Computed values

one Sn adatom at the A step of Ni(111), the step with a square microfacet
functional: transition-state theory on r²SCAN+rVV10 with RPBE's prefactor
remark: this method missed its lab check on barriers
terrace diffusion hop rate per path at 25 °C: 1.7e+10 s⁻¹
terrace diffusion hop rate per path at 100 °C: 3.9e+10 s⁻¹

perovskite CaTiO3 with 1 Bi_Ca and 1 Li_Ca substitutions in 8 formula units, most favorable arrangement found, cell and ions relaxed, space group Pm, pseudo-cubic axes with a ≤ b ≤ c, monodomain fixed-strain response at 0 K
functional: DFT-PBEsol
remark: the same calculation in r2SCAN+rVV10 missed its lab check; the perovskite cell's tilts and polarity may come from its cation order; the cell is polar, so this may be a frozen ferroelectric's response; r2SCAN+rVV10 overestimates undoped CaTiO3's permittivity
secant permittivity along a between ±1 MV/cm: 151
induced dipole moment per unit volume along a at 1 MV/cm: 13.32 μC cm⁻²
stored energy density ∫E dP from 0 to 1 MV/cm along a: 5.98 J/cm³

bare GaP(110) slab, etch step *GaBr2 + Br2(g) → *GaBr2-Br + Br (on 1 P), where Br is shared with Ga (Br2 splitting its Br-Br bond; once the site has reacted with 2 Br2), A_cell = 1.25 nm²
functional: r²SCAN+rVV10
final-state length of the newly formed Ga–Br bond: 2.55 angstrom

sapphire (aluminum(III) oxide), defect pair of O-site F and Al-site Y, most favourable atomic arrangement for each defect charge
functional: DD-r²SCAN
remark: its two charges lie on unlike sites or axes; not checked against measurements
transition level ε(−/+) measured from the VBM: 8.31 eV
pressure dependence of the (+1/-1) level above E_V, d(E_T − E_V)/dP: 13 meV/GPa
linear pressure coefficient of E_CBM − ε(+1/-1): 37 meV/GPa

substitutional C on an O site with added H near the amorphous Al2O3/amorphous InGa3Zn2O8 interface, depth in a-InGa3Zn2O8 = 5.9 Å, relative to interface 1
functional: hybrid DFT (HSE06)
remark: one site in one model; this method missed its lab check
Fermi contact term of the C-13 hyperfine interaction on the highest-spin-density atom, charge state +2: 76.1 MHz

Hf0.5Zr0.5O2:Sn (Pca2₁, Sn on 6.25% of cation sites), (111) film, -2% biaxial strain, Hf15Zr15Sn2O64 SQS cell, single domain, axis 1 = long axis, axis 3 ∥ P (fluorite reference)
functional: DFT (r2SCAN)
remark: not checked against measurements
piezoelectric coefficient e33: -1.86 C m⁻²
piezoelectric coefficient e31: -1.70 C m⁻²
piezoelectric coefficient e32: -1.77 C m⁻²
piezoelectric coefficient e15: -0.24 C m⁻²
piezoelectric coefficient e24: 0.66 C m⁻²

CCCHC(C)O adsorbed on the Al/Cu-terminated (001) surface of η2-CuAl, indexed with b < c < a
functional: rev-vdW-DF2
remark: the surface itself rearranges
net QTAIM charge on the adsorbate: -3.29 e
work function change upon adsorption at one adsorbate per 1.23 nm²: 0.35 eV
highest harmonic vibrational frequency of the adsorbate: 3044 cm^-1

slab model of the monoclinic ZrO2 (001) surface (P21/c, free-standing, 6 cation layers), unpassivated slab, 2×1 in-plane supercell, 1 Si in place of Zr per 54 Å², dopants mid-slab
functional: r²SCAN+rVV10
remark: not checked against measurements; the doped film is only metastable
reaction energy for Si doping from alpha-cristobalite, expelling monoclinic-phase ZrO2: 1.081 eV per Si
absolute difference in vacuum-level step between the doped and undoped films: 0.01 eV

GaN (wurtzite), Mg content 16.7% and Hf content 16.7% of cation sites, (0001) film, equibiaxial strain 0%, one SQS realization, cell contents Ga32Mg8Hf8N48
functional: DFT-PBEsol
remark: not checked against measurements
ε_11^S (static, ⊥ c): 10.80
static dielectric constant along c at fixed strain: 13.09

Sn on In's site with added F near the interface of amorphous HfO2 on amorphous In2O3, 0.3 Å into the amorphous In2O3 from interface 1
functional: hybrid DFT (HSE06)
remark: one site in one model; its depth differs with its charge
net spin polarization N↑ − N↓ in charge state 0: 0.00 μ_B

C-type yttrium sesquioxide, defect pair of Y-site Al and interstitial O, charge -2, on the Y site with 6 O at 2.25 to 2.33 Å, atom: O with 1 Al at 1.75 Å and 3 Y at 2.21 to 2.22 Å, part of the defect
functional: r²SCAN ΔSCF
remark: such values missed their lab check
O 1s BE shift vs. pristine crystal: -0.69 eV
initial-state O 1s binding-energy shift with respect to the pristine crystal: -1.18 eV
final-state contribution to the O 1s core-level shift relative to the perfect crystal: 0.49 eV

HCOOH* → HCOO* + H* on Mo(110) precovered with 2.7 N(CH3)2/nm², slab cell with a surface area of 1.12 nm²
functional: r²SCAN+rVV10//rev-vdW-DF2
remark: not checked against measurements
reaction energy E_rxn, non-interacting separate adsorbates: -1.52 eV

B–O bond scission by F⁻(aq) in the B(OH)2–OSi(OH)3 cluster model of borosilicate glass, 1 extra explicit H2O, etchant concentration 1 mol/L, stepwise via adduct
functional: r²SCAN-D4/SMD//B3LYP-D4
remark: this method missed its lab check; the change with temperature is unreliable; with so few waters the barrier may be far off
common logarithm of the transition-state theory (TST) rate per bond per second in 1 molar etchant at 80 °C: 1.7

a Ga dangling bond (backed by three N) near the interface of SiO2 on GaN(1-100), 0.7 Å into the GaN from interface 2, total charge 0, reaction: Ga• + HF → Ga-F + H
functional: hybrid DFT (HSE06)
remark: one path at one site in one model; an end point may not be fully relaxed; not checked against measurements
energy difference between final and initial states, E_f − E_i: 0.90 eV

the aqueous equilibrium [TiO(H3PO4)(H2O)4]²⁺ + H3PO4 ⇌ [Ti(H2PO4)(H3PO4)(OH)(H2O)3]²⁺ + H2O, ligand, in any protonation state: phosphate
functional: LC-ωPBE-D3(BJ)/SMD//B3LYP-D4 with no outer waters
remark: not checked against measurements, and ωB97M-V/SMD's mean absolute error on binding constants is 9.3 log units
log K at 25 °C: 3.9

ordered Ga0.75Al0.25P in P-43m, Ga-site Cr, alloy with ordered site occupancies
functional: DFT (r2SCAN)
nearest-neighbour Cr–P distance, charge state -2: 2.40 angstrom
Cr off-site displacement, q = -2: 0.01 angstrom